{"compound": "tetragonal AuAsO4", "space_group": "I-4", "method": "PET-MAD-S 1.6 (machine-learned potential)", "cell volume per atom [Å³/atom]": 13.5}
{"compound": "Sn2Ge4SiC", "space_group": "Fmm2", "method": "LDA", "cell volume per atom [Å³/atom]": 20.8}
{"compound": "NaLi3B2F10", "space_group": "C2/m", "method": "PBEsol", "cell volume per atom [Å³/atom]": 11.0}
{"compound": "monoclinic Mg3CdSSeTe2", "space_group": "Cm", "method": "PET-MAD-S 1.6 (machine-learned potential)", "cell volume per atom [Å³/atom]": 29.3}
{"compound": "Sr2ZnCdO2Te2", "space_group": "Cm", "method": "HSE06", "cell volume per atom [Å³/atom]": 25.1}
{"compound": "trigonal NaSnAs", "space_group": "P3m1", "method": "PBEsol", "cell volume per atom [Å³/atom]": 27.1}
{"compound": "LaAgSi", "space_group": "I41md", "method": "PET-OMAD-S (machine-learned potential)", "cell volume per atom [Å³/atom]": 22.9}
{"compound": "orthorhombic SrPdZn2In", "space_group": "Imm2", "method": "r²SCAN+SOC", "cell volume per atom [Å³/atom]": 21.8}